Compound  Symmetry  System  Functional  Remark  Energy of substitution [eV]
CdSn$_{3}$Se$_{4}$  P4/mmm  germanium at the tin position (site 2 of 2), 1-in-12 replacement  AM05  doubtful: it includes the strain energy of another functional's geometry  0.8
MgCuSb  Cmc2$_{1}$  bismuth at the antimony position, 1-in-8 replacement  DFT-PBEsol  -  0.5
Ta$_{2}$Mo$_{2}$SSe$_{7}$  Pm  bismuth at the selenium position (site 4 of 7), 1-in-14 replacement  mBEEF  doubtful: it includes the strain energy of another functional's geometry  2.0
Mo4GaSe8  I-4m2  S substituting for Se (3-fold site), 1 in 16  DFT-r2SCAN  doubtful: the cells may differ in a second way, such as a distortion that only some of them made, so their differences needn't come from the stated change  -0.8
A15 Ti$_{3}$Ir  -  rhodium at the iridium position, 1-in-8 replacement  DFT-PBEsol  -  0.6
Mn2Ni3Si  P63/mmc  Zn substituting for Si, 1 in 6  DFT-r2SCAN  -  1.5
FePt$_{5}$  C2/m  cobalt at the platinum position (site 2 of 3), 1-in-40 replacement  DFT-PBEsol  doubtful: the cells may be in different spin or electronic states, so their differences needn't come from the stated change  0.4
Hf$_{2}$TaS$_{4}$Te$_{2}$  P3m1  selenium at the tellurium position (next to 3 Ta), 1-in-8 replacement  r²SCAN+D3(BJ)  -  -0.7
FrK$_{2}$As  Fm$\bar{3}$m  selenium at the arsenic position, 1-in-8 replacement  PET-MAD-S 1.6+D3(BJ) (machine-learned potential)  -  -1.5
Cu$_{3}$Sn  I4/mmm  nickel at the copper position (site 2 of 2), 1-in-24 replacement  DFT-HSE06  -  -0.4
La$_{4}$Ag$_{3}$Sn  I4/mmm  indium at the tin position, 1-in-4 replacement  DFT-PBEsol  -  0.7
6H-BaFeO$_{3}$  -  sodium at the barium position (site 2 of 2), 1-in-6 replacement  r²SCAN+rVV10  doubtful: it includes the strain energy of another functional's geometry  4.3